{"formula": "elementary step *Al(CH3)3 + *MoO2Cl2 → *Al(CH3)3Cl + *MoO2Cl on the Mo(111) surface", "xc": "optB88-vdW//rev-vdW-DF2", "remark": "this method puts whole depositions too far uphill", "reaction energy at infinite separation of the adsorbed species [eV]": 0.80}
{"formula": "reaction cyclo[C(C)CCHC(CC)CHCH]* → CCHC(CC)CHCHCC* on Ru(0001) precovered with 9.8 O per nm²", "case": "1.02 nm² of surface per periodic cell", "xc": "rev-vdW-DF2", "remark": "not checked against measurements; the layer rearranges into a higher form than its reference, and a lower one may exist; an adsorbed state may be short-lived", "reaction energy at infinite separation of the adsorbed species [eV]": 0.41}
{"formula": "amorphous SiO2 film surface with an areal OH density of 4.1/nm²", "case": "reaction O-H* + Ru(tmm)(CO)3 → O-Ru(CO)3(tmm·H)* (Ru(tmm)(CO)3 = tricarbonyl(trimethylenemethane)ruthenium) at a full inhibitor layer of methanesulfonic acid (bound by MeSO3H + OH* → CH3SO3* + H2O; 3.4 per nm²), less one molecule per cell,, cell footprint 1.45 nm²", "xc": "HSE06-D3(BJ)//r2SCAN+rVV10", "remark": "not checked against measurements; one patch of a glass that a learned potential made; the slab has a lower form", "reaction energy to the adsorbed products, relative to the separated reactants [eV]": -0.04}
{"formula": "bare W(110)", "case": "reaction MoO2Cl2 → MoO2Cl2* (between the inhibitors) at a full inhibitor layer of butylphosphonic acid (bound by BuPO3H2 → PC4H10O3* + ½ H2; 5.4 per nm²), less one molecule per cell,, 1.48 nm² cell", "xc": "r2SCAN+rVV10", "remark": "not checked against measurements; the inhibitors move aside, over an unknown barrier; the reference layer relaxed to a lower form", "reaction energy to the adsorbed products, relative to the separated reactants [eV]": -3.44}
{"formula": "clean Rh(111)", "case": "reaction AlHMe2 → AlMe2* + H* (dissociative adsorption), cell cross-section 0.99 nm² parallel to the surface", "xc": "RPBE//r2SCAN+rVV10", "remark": "not checked against measurements; its electronic state is in doubt; other bonds change too; r2SCAN+rVV10's magnetism here may be an artefact", "energy of reaction, from isolated reactants to product [eV]": -2.03}